| crystal | symmetry | system | functional | remark | result |
|---|---|---|---|---|---|
| tetragonal TaNbW2 | P4/mmm | (110) face, 9.1 Å film | DFT-HSE06 | - | electronic DOS in a window of about ±0.2 eV centered on the Fermi energy 0.666 states/eV per atom |
| cubic Ba2SrCa | F-43m | - | DFT-HSE06 | - | electronic DOS in a window of about ±0.2 eV centered on the Fermi energy 1.164 states/eV per atom |
| rhombohedral Fe3Co2Ni2 | R3m | (11-20) face, 6.2 Å film | DFT-PBEsol | - | electronic DOS in a window of about ±0.2 eV centered on the Fermi energy 1.116 states/eV per atom; spin polarisation of the electronic states near the Fermi level -73.38 %; largest atomic spin magnetic moment 2.966 μB |
| tetragonal La2Mn2O3Se2 | I4/mmm | (100) face, 6.0 Å film | DFT-r2SCAN | not the ground state | electronic DOS in a window of about ±0.2 eV centered on the Fermi energy 0.119 states/eV per atom; spin polarisation of the electronic states near the Fermi level 21.50 %; largest atomic spin magnetic moment 4.262 μB |
| rhombohedral Ta2NbWC3 | R3m | (11-20) face, 7.7 Å film | vdW-DF-cx | - | electronic DOS in a window of about ±0.2 eV centered on the Fermi energy 0.668 states/eV per atom |
| tetragonal Pd5AgZn4 | P4/mmm | (110) face, 8.2 Å film | DFT-HSE06 | doubtful | electronic DOS in a window of about ±0.2 eV centered on the Fermi energy 0.230 states/eV per atom |
| orthorhombic YCo2AlC | Cmcm | (100) face, 3.8 Å film | DFT-PBEsol | doubtful | electronic DOS in a window of about ±0.2 eV centered on the Fermi energy 0.866 states/eV per atom |
| hexagonal Y3Ir2NiAl3 | P-62m | (10-10) face, 12.0 Å film | DFT-PBEsol | - | electronic DOS in a window of about ±0.2 eV centered on the Fermi energy 0.762 states/eV per atom |
| hexagonal WMo3Ru4 | P-6m2 | (11-20) face, 6.9 Å film | DFT-r2SCAN | doubtful | electronic DOS in a window of about ±0.2 eV centered on the Fermi energy 1.101 states/eV per atom |
| rhombohedral CoPt2Cu | R3m | (11-20) face, 5.3 Å film | DFT-HSE06 | - | electronic DOS in a window of about ±0.2 eV centered on the Fermi energy 0.294 states/eV per atom; spin polarisation of the electronic states near the Fermi level -11.07 %; largest atomic spin magnetic moment 2.384 μB |
| rhombohedral NiCuAl2 | R3m | (11-20) face, 8.2 Å film | DFT-HSE06 | - | electronic DOS in a window of about ±0.2 eV centered on the Fermi energy 0.346 states/eV per atom |
| tetragonal V7Cr | I4/mmm | (100) face, 4.2 Å film | r2SCAN+rVV10 | - | electronic DOS in a window of about ±0.2 eV centered on the Fermi energy 1.500 states/eV per atom |
| rhombohedral In5As2Sb3 | R-3m | (11-20) face, 6.1 Å film | DFT (LDA) | - | electronic DOS in a window of about ±0.2 eV centered on the Fermi energy 0.529 states/eV per atom |
| monoclinic Hf2Nb2CN3 | P2/m | (110) face, 10.7 Å film | HISS | - | electronic DOS in a window of about ±0.2 eV centered on the Fermi energy 0.217 states/eV per atom |
| monoclinic Zr2Ti2C3 | C2/m | (001) face, 10.5 Å film | WC | - | electronic DOS in a window of about ±0.2 eV centered on the Fermi energy 0.691 states/eV per atom |
| tetragonal Mg4Pd5Bi | P4/mmm | - | DFT (LDA) | - | electronic DOS in a window of about ±0.2 eV centered on the Fermi energy 0.357 states/eV per atom |
| orthorhombic Ta5W6Mo | Immm | (001) face, 6.8 Å film | DFT-r2SCAN | - | electronic DOS in a window of about ±0.2 eV centered on the Fermi energy 0.929 states/eV per atom |
| orthorhombic SrPd2Sb | Pnma | (100) face, 3.9 Å film | DFT-r2SCAN | - | electronic DOS in a window of about ±0.2 eV centered on the Fermi energy 0.930 states/eV per atom |
| BaCaZn | - | (100) surface slab, about 14 Å thick (on the ordered crystal's own axes), with Sr for the outermost Ca | vdW-DF3-opt2 | - | electronic DOS in a window of about ±0.2 eV centered on the Fermi energy 1.014 states/eV per atom |
| cubic Y2Ni6B | Fm-3m | (111) face, 13.4 Å film | DFT-r2SCAN | doubtful: the average over energy may be far from the value at the Fermi level itself, and can even change the other way | electronic DOS in a window of about ±0.2 eV centered on the Fermi energy 0.490 states/eV per atom |
| monoclinic Rh2AsSb | P2_1/c | (001) face, 11.5 Å film | DFT-PBEsol | - | electronic DOS in a window of about ±0.2 eV centered on the Fermi energy 0.632 states/eV per atom |
| tetragonal Ti2PdZn | I4/mmm | (100) face, 5.8 Å film | DFT-r2SCAN | - | electronic DOS in a window of about ±0.2 eV centered on the Fermi energy 1.232 states/eV per atom |
| Sc3Au2Cu | P4/mmm | (101) surface, 9.4 Å film | DFT-r2SCAN | - | electronic DOS in a window of about ±0.2 eV centered on the Fermi energy 0.795 states/eV per atom |
| tetragonal Zr2Ir | I4/mcm | (101) face, 4.3 Å film | DFT-r2SCAN | - | electronic DOS in a window of about ±0.2 eV centered on the Fermi energy 1.157 states/eV per atom |
| tetragonal NpAsTe | P4/nmm | - | DFT-HSE06 | - | electronic DOS in a window of about ±0.2 eV centered on the Fermi energy 0.596 states/eV per atom; spin polarisation of the electronic states near the Fermi level 75.99 %; largest atomic spin magnetic moment 3.308 μB |
| MnP-type RhSb | - | - | vdW-DF3-opt1 | - | electronic DOS in a window of about ±0.2 eV centered on the Fermi energy 0.430 states/eV per atom |
| RuRh2Pd | P4/mmm | (110) surface, 3.8 Å film | DFT-r2SCAN | - | electronic DOS in a window of about ±0.2 eV centered on the Fermi energy 1.977 states/eV per atom |
| monoclinic ZrTiSe2Te2 | P2/m | - | r2SCAN+SOC | - | electronic DOS in a window of about ±0.2 eV centered on the Fermi energy 0.237 states/eV per atom |
| monoclinic PdNi2Ge2 | Pm | (010) face, 5.5 Å film | DFT-PBEsol | - | electronic DOS in a window of about ±0.2 eV centered on the Fermi energy 0.655 states/eV per atom |
| tetragonal CrPd4 | I4/m | - | MVS | not the ground state | electronic DOS in a window of about ±0.2 eV centered on the Fermi energy 1.331 states/eV per atom; spin polarisation of the electronic states near the Fermi level 75.97 %; largest atomic spin magnetic moment 3.601 μB |
| HfPt2 | - | (101) surface slab, about 13 Å thick ({301} on the underlying tetragonal axes), with Ni for the outermost Pt | DFT-PBEsol | - | electronic DOS in a window of about ±0.2 eV centered on the Fermi energy 0.522 states/eV per atom |
| tetragonal WRh2Cu | I4/mmm | (100) face, 9.6 Å film | DFT-HSE06 | - | electronic DOS in a window of about ±0.2 eV centered on the Fermi energy 0.591 states/eV per atom |